Simulation summary

Ag$_{2}$SiS$_{3}$ (P2$_{1}$/c, no. 14), Pt$_\text{Ag}$ (4-fold site), dopant: Pt, 12.5% by OFR2 → calculated electronic gap between occupied and empty levels 0.314 eV
ordered AlP$_{0.5}$As$_{0.5}$ (Pca2$_{1}$, no. 29) by DFT (PBEsol) (remark: without LO-TO splitting) → top zone-centre optical mode 412 cm-1
Fe$_{13}$Ir$_{3}$ (P4/mmm, no. 123) by r²SCAN+rVV10 → volume 12.3 Å³/atom
KNa$_{2}$PO$_{3}$S (Cm, no. 8), Cl$_\text{S}$, substitution level 1/4 by WC → cell spin magnetic moment 1 Bohr magnetons, max. atomic spin moment m$_{s}$ 0.499 Bohr magnetons
Mn$_{2}$Fe$_{5}$Co (I4mm, no. 107) by PET-OMat-S (machine-learned potential) → heat of formation 0.03 eV/atom
Rb$_{2}$Cu$_{2}$TiS$_{4}$ (P4$_{2}$/mcm, no. 132), Hg$_\text{Cu}$, substitution level 1/8 by hybrid DFT (HSE06) (remark: doubtful: it includes the strain energy of another functional's geometry) → ΔE$_{sub}$ 2.39 eV
Ge$_{3}$O$_{4}$ (P4$_{2}$/mbc, no. 135) by hybrid DFT (HSE06) → calculated E$_{gap}$ 3.13 eV
VO(100) (P4/nmm, no. 129), 9.8 Å thin film by r²SCAN+D3(BJ) → E$_{surf}$ 1.09 J m⁻²
pyrite-type PbO$_{2}$(110) (Pa$\bar{3}$, no. 205), 7.6 Å thin film by DFT (PBEsol) → average nearest-neighbor distance 2.129 Å, vertical distance between the film's topmost and bottommost nuclei 7.263 Å, minimum interatomic distance 2.098 Å
Pd7Cu5, (100) film, about 7 Å thick ({10-10} on the underlying hexagonal axes) by DFT (PBEsol) → a-axis length 4.282 Å, b-axis lattice constant 10.39 Å, average nearest-neighbor distance 2.550 Å, height difference Δz between the highest and lowest atoms 5.502 Å
HfV2O7 (Pa-3) by hybrid DFT (HSE06) (remark: doubtful: it includes the strain energy of another functional's geometry) → heat of formation -2.83 eV/atom
Bi$_{2}$O$_{2}$Te (I4/mmm, no. 139) by DFT (LDA) → mean density of states in a window of roughly ±0.4 eV centred on E$_{F}$ 0.073 states/eV per atom
LaPd$_{6}$Te$_{2}$ (Cm, no. 8), V$_\text{Pd}^{0}$ (next to 4 La and 8 Pd), 36-atom supercell, referenced to the pure elements by hybrid DFT (HSE06) (remark: doubtful: it includes the strain energy of another functional's geometry) → defect formation enthalpy ΔH$_{f}$ 1.52 eV
Sr$_{2}$Pt$_{4}$NiSi$_{3}$ (P$\bar{4}$m2, no. 115) by DFT (r2SCAN) → a-axis length 4.292 Å, lattice parameter c 9.853 Å
CoCrO$_{4}$(110) (Cmcm, no. 63), 13.4 Å thin film by DFT (PBEsol) (remark: doubtful) → E$_{surf}$ 1.52 J m⁻²
HfPd$_{5}$Al (P4/mmm, no. 123) by SCAN (remark: doubtful: it includes the strain energy of another functional's geometry) → heat of formation -0.89 eV/atom